{"compound": "PbZn31Te32", "space_group": "P-4m2", "system": "(100) surface", "method": "r2SCAN+rVV10", "surface energy γ [J/m2]": 0.39}